DFT results

Formula, Symmetry, System, Functional, Remark, Electron affinity [eV], measured
strontium hydride fluoride, P4/nmm, "(100) surface plane, 14.3 Å thick film", LAK, -, 0.74, -
CsCrSe2, R-3m, "(11-20) surface plane, 7.7 Å thick film", HISS, -, 2.69, -
InGaNAs, R3m, "(11-20) surface, 7.4 Å film", HISS, -, 4.30, -
Cs2TeCl4Br2, I4/mmm, "(100) surface plane, 7.5 Å thick film", GGA-PBEsol, -, 3.83, -
Pb4SnS3Se2, Cm, "(010) surface plane, 8.4 Å thick film", vdW-DF-cx, -, 3.35, -
BiAlO3, -, "(100) film, about 8 Å thick (on the ordered crystal's own axes)", HLE17, -, 3.91, -
α-gallium oxide, -, "(11-20) surface plane, 10.0 Å thick film", OFR2, -, 5.32, Ga2O3 (C2/m): electron affinity 4 eV
RbScO2, -, "thin film exposing the (110) face, thickness t ≈ 10 Å (ordered-cell indices)", r²SCAN, -, 1.22, -
Cs2Li3Br5, C2/m, "(010) surface plane, 6.5 Å thick film", GGA-PBEsol, -, 1.66, -
SrCdAsI, R-3m, "freestanding sheet, 2 layers thick", optB88-vdW, -, 5.02, -
TiGeTe4, Cmc2_1, "freestanding sheet, 2 layers thick", BEEF-vdW, -, 4.41, -
CdHgOSe, Pca2_1, "(100) surface plane, 16.7 Å thick film", HSE12s+SOC, doubtful: this k-mesh is coarse for a metal, 4.99, -